First-principles data

formula & symmetry & system & functional & remark & result \\
\hline
rhombohedral Nb$_{2}$Ti$_{2}$C$_{3}$N & R$\bar{3}$m & (11$\bar{2}$0) surface plane, 6.2 Å thick film & r2SCAN & - & mean distance to the nearest neighbour 2.056 Å; distance between the film's outermost nuclei 4.758 Å; shortest distance between two atoms 1.978 Å \\
rhombohedral BiCaBa$_{2}$O$_{6}$ & R$\bar{3}$ & Na$_\text{Ca}$ center, site fraction 1/4 & r2SCAN & - & lattice constant a 6.155 Å; lattice constant c 14.74 Å; mean distance from the doped site to its 6 nearest neighbours 2.291 Å; change in volume per atom -0.244 % \\
RhPt2B & Pmmn & (100) surface, 6.9 Å film & r2SCAN & - & surface energy 2.20 J/m² \\
trigonal Ga$_{2}$Sc$_{4}$CN & P$\bar{3}$m1 & H$_\text{i}^{×}$ center, 32 atoms/cell & vdW-DF2 & - & density of states within about 0.4 eV of the Fermi level 0.465 states/eV per atom \\
IrCo2Al4 & R-3m & neutral Co-on-Ir antisite, 28-atom cell, from the pure elements & r2SCAN & - & formation energy 1.15 eV \\
In3Ga2Al2As7 & I-4m2 & Zn substituting for Al, 1 in 4 & r2SCAN & - & theoretical widest gap near the Fermi level 0.669 eV; theoretical gap between filled and empty levels 0.000 eV \\
monoclinic Bi$_{7}$Ba$_{4}$Sb & P2/m & - & PBEsol & - & bulk modulus 42 GPa \\
PtCuAl & P-3m1 & (11-20) surface, 6.4 Å film & r2SCAN & - & mean distance to the nearest neighbour 2.529 Å; distance between the film's outermost nuclei 4.365 Å; shortest distance between two atoms 2.448 Å \\
triclinic InCsBr$_{3}$ & P$\bar{1}$ & (010) surface plane, 15.0 Å thick film & HSE06 & - & electron affinity 2.66 eV \\
cubic HfPo & Fm$\bar{3}$m & (001) surface plane, 8.9 Å thick film & PET-MAD-S 1.6 (machine-learned potential) & - & surface energy 0.12 J/m² \\
tetragonal SnLaMg$_{2}$Ge & I4mm & (100) surface plane, 6.6 Å thick film & r2SCAN & - & theoretical band gap 0.00 eV \\
La4PbGeI4 & C2/m & - & rev-vdW-DF2 & - & bulk modulus 23 GPa \\
tetragonal AgLaF$_{4}$ & P4/mmm & (101) surface plane, 13.2 Å thick film & HSE06 & - & ionization energy 7.58 eV \\
trigonal La$_{2}$GdO$_{3}$ & P$\bar{3}$m1 & - & PBEsol+SOC & - & density of states within about 0.2 eV of the Fermi level 0.505 states/eV per atom; largest spin moment on one atom 6.626 μB; largest orbital moment on one atom, in size 0.104 μB \\
orthorhombic W$_{2}$VGeSi$_{5}$ & Fmm2 & (010) surface plane, 13.6 Å thick film & HSE06 & - & work function 4.28 eV \\
orthorhombic MgLi$_{2}$Cl$_{4}$ & Cmmm & Ca$_\text{Mg}$ center, site fraction 1/4 & HSE06 & - & theoretical widest gap near the Fermi level 7.303 eV; theoretical gap between filled and empty levels 7.303 eV \\
rhombohedral PdNi$_{3}$PtZr & R3m & - & r2SCAN & - & density 11.60 g/cm³; mean distance to the nearest neighbour 2.543 Å; lattice constant a 4.816 Å; lattice constant c 12.16 Å; mean distance from Ni to its 6 nearest neighbours 2.424 Å; mean distance from Pd to its 6 nearest neighbours 2.458 Å \\
Mo2Ru4CuAl & R-3m & - & HSE06 & doubtful: it includes the strain energy of another functional's geometry & formation energy -0.26 eV per atom \\
orthorhombic ordered Mg$_{0.5}$Zn$_{1.5}$LaAl$_{2}$ & C222 & Ga$_\text{Al}$ center (site 1 of 3), site fraction 1/12 & r2SCAN+SOC & - & density of states within about 0.4 eV of the Fermi level 0.312 states/eV per atom \\
cubic Fe$_{2}$HfGe & Fm$\bar{3}$m & - & MACE-MPA-0 (machine-learned potential) & - & shear modulus (Hill average) 93.96 GPa; Young's modulus (Hill average) 244.2 GPa; elastic constant C11 307.9 GPa; elastic constant C12 150.7 GPa; elastic constant C44 105.8 GPa; Poisson's ratio (Hill average) 0.300 \\
orthorhombic Ga$_{3}$Cu$_{2}$Sc$_{3}$ & Cmcm & - & r2SCAN & - & lattice constant a 4.116 Å; lattice constant b 9.876 Å; lattice constant c 13.60 Å \\
Mg4CuZn & I422 & (100) surface, 9.8 Å film & PBEsol & doubtful & density of states within about 0.2 eV of the Fermi level 0.500 states/eV per atom \\
orthorhombic CaBaGe & Pnma & - & LDA & - & theoretical smallest direct gap 0.166 eV \\
Cu$_2$SSeTeZr & C2/m & - & PBEsol & - & formation energy -0.73 eV per atom \\